Simulation summary

Mg3Hg4S5Se2 (R3m, No. 160)
functional: DFT-PBEsol
calculated bandgap: 0.2 eV

Ta3Si2 (P4/mbm, No. 127)
functional: optB88-vdW
atomic volume: 16 Å3/atom

KLi2SbS4 (I-42m)
functional: DFT (LDA)
calculated Eg^dir: 2.070 eV

Pd2CuSn4 (R-3m), at 4 GPa
functional: r²SCAN+SOC
electronic DOS in a window of about ±0.2 eV centered on the Fermi energy: 0.329 states/eV per atom

Pb3Si5 (I-42m, No. 121)
functional: DFT-HSE06
formation energy from the elements: 0.4 eV atom⁻¹

In5GaP4As2 (P3m1)
functional: PET-MAD-S 1.6 (machine-learned potential)
atomic volume: 26 Å3/atom

SrAcInO4 (I4mm)
functional: SevenNet-0+D3(BJ) (machine-learned potential)
atomic volume: 16 Å3/atom

CsKPF6 (P3m1)
functional: DFT-HSE06
remark: without LO-TO splitting
ω_max(Γ): 546 cm-1